DFT results

formula & symmetry & case & functional & result \\
\hline
CaCr2HfO6 & R3 & neutral Ca vacancy, 40-atom cell & HISS & calculated maximum gap around the Fermi energy 3.507 eV; calculated HOMO-LUMO gap 0.202 eV; total spin magnetic moment of the cell 2 Bohr magnetons; largest atomic spin magnetic moment 2.624 Bohr magnetons \\
tetragonal iron disilicide & - & Sc substituting for Fe, 25% Sc & PBEsol & density of states within about 0.4 eV of the Fermi energy 0.612 states/eV per atom; spin polarisation in the vicinity of the Fermi level 22.42 %; total spin magnetic moment of the cell 3.562 Bohr magnetons; largest atomic spin magnetic moment 1.021 Bohr magnetons \\